clean tantalum (110) surface, ordered monolayer of the alkyne C14H26 (R-C≡CH → RCC* + ½ H2, R = dodecyl), 3.72 molecules per nm², 2 per cell
functional: rev-vdW-DF2
remark: this kind of calculation missed its lab check; such changes were mostly too negative
Φ_coated − Φ_uncoated: -1.01 eV

clean molybdenum (110) surface, ordered monolayer of the phosphonic acid C7H9O3P (R-PO(OH)2 → RPO3H* + ½ H2, R = benzyl), 3.58 molecules per nm², 1 per cell
functional: optB88-vdW on rev-vdW-DF2 geometries
remark: this kind of calculation missed its lab check; such changes were mostly too negative; noisy by about 0.05 eV
Φ_coated − Φ_uncoated: -2.16 eV

bare (101̄0)-oriented GaN surface, ordered monolayer of the phosphonic acid C11H26NO3P (R-PO(OH)2 → RPO3H* + H*, R = 11-aminoundecyl, H* on a surface anion), 2.43 molecules per nm², 2 per cell
functional: rev-vdW-DF2
remark: this kind of calculation missed its lab check; such changes were mostly too negative; protons moved, so the layer isn't quite the equation's product
coating-induced work function change Δφ from the vacuum level shift under flat-band conditions: 0.51 eV

bare β-Mo2N(001), ordered monolayer of the phosphonic acid C18H39O3P (R-PO(OH)2 → RPO3H* + ½ H2, R = octadecyl), 3.69 molecules per nm², 2 per cell
functional: BEEF-vdW on rev-vdW-DF2 geometries
remark: this kind of calculation missed its lab check; r2SCAN+rVV10's magnetism here may be an artefact; such changes were mostly too negative; protons moved, so the layer isn't quite the equation's product
Φ_coated − Φ_uncoated: -0.92 eV

bare (100)-oriented TiC surface, ordered monolayer of the amine C4H11N (R-NH2 → RNH2*, R = butyl), 5.36 molecules per nm², 1 per cell
functional: r2SCAN+rVV10 on rev-vdW-DF2 geometries
remark: this kind of calculation missed its lab check; such changes were mostly too negative
Φ_coated − Φ_uncoated: -2.64 eV

clean copper (100) surface, ordered monolayer of the alcohol C10H5F17O (R-OH → RO* + ½ H2, R = 1H,1H,2H,2H-perfluorodecyl), 3.16 molecules per nm², 1 per cell
functional: optB88-vdW on rev-vdW-DF2 geometries
remark: this kind of calculation missed its lab check; such changes were mostly too negative; noisy by about 0.05 eV
Φ_coated − Φ_uncoated: 0.51 eV

clean wz-ZnO(101̄0) surface, ordered monolayer of the carboxylic acid C12H25NO2 (R-COOH → RCOO* + H*, R = 11-aminoundecyl, H* on a surface anion), 4.47 molecules per nm², 3 per cell
functional: r2SCAN+rVV10 on rev-vdW-DF2 geometries
remark: this kind of calculation missed its lab check; such changes were mostly too negative
coating-induced work function change Δφ from the vacuum level shift under flat-band conditions: -1.01 eV

4H-SiC(0001) with one OH on every top-layer Si atom, ordered monolayer of the silanetriol C7H10O3Si (O-H* + R-Si(OH)3 → O-Si(OH)2R* + H2O, R = benzyl), 4.88 molecules per nm², 2 per cell
functional: r2SCAN+rVV10 on rev-vdW-DF2 geometries
remark: this kind of calculation missed its lab check; on the hexagonally stacked one of this polytype's two terraces; such changes were mostly too negative; the silanes aren't cross-linked; the uncoated slab has two close forms, which differ in work function
coating-induced work function change Δφ from the vacuum level shift under flat-band conditions: 0.14 eV

pristine (010) surface of β-Ga₂O₃, ordered monolayer of the phosphonic acid C12H27O3P (R-PO(OH)2 → RPO3H* + H*, R = dodecyl, H* on a surface anion), 4.37 molecules per nm², 3 per cell
functional: rev-vdW-DF2
remark: this kind of calculation missed its lab check; such changes were mostly too negative; protons moved, so the layer isn't quite the equation's product
coating-induced work function change Δφ from the vacuum level shift under flat-band conditions: -0.93 eV

hydroxylated rutile SnO2(110), with 4.7 terminal OH and 4.7 bridging OH per nm², ordered monolayer of the silanetriol C18H40O3Si (O-H* + R-Si(OH)3 → O-Si(OH)2R* + H2O, R = octadecyl), 3.11 molecules per nm², 2 per cell
functional: BEEF-vdW on rev-vdW-DF2 geometries
remark: this kind of calculation missed its lab check; sensitive to the slab's thickness; such changes were mostly too negative; the silanes aren't cross-linked
coating-induced work function change Δφ from the vacuum level shift under flat-band conditions: 0.33 eV

clean silver (111) surface, ordered monolayer of the carboxylic acid C13H10O2 (R-COOH → RCOO* + ½ H2, R = biphenyl-4-yl), 3.47 molecules per nm², 1 per cell
functional: optB88-vdW on rev-vdW-DF2 geometries
remark: this kind of calculation missed its lab check; such changes were mostly too negative; noisy by about 0.05 eV
Φ_coated − Φ_uncoated: -0.34 eV

bare (100)-oriented TiN surface, ordered monolayer of the phosphonic acid C18H39O3P (R-PO(OH)2 → RPO3H* + ½ H2, R = octadecyl), 3.74 molecules per nm², 1 per cell
functional: r2SCAN+rVV10 on rev-vdW-DF2 geometries
remark: this kind of calculation missed its lab check; such changes were mostly too negative
Φ_coated − Φ_uncoated: 0.51 eV